Q: What does DFT-LDA give for carbon dioxide (#60) (remark: doubtful: the pseudopotential, basis or grid may have caused an error)?
A: The computed bandgap energy is 7.43 eV.

Task: estimate the SevenNet-l3i5 (machine-learned potential) result for NbNiSi$_{3}$ (#65).
Answer: volume 14.2 Å3/atom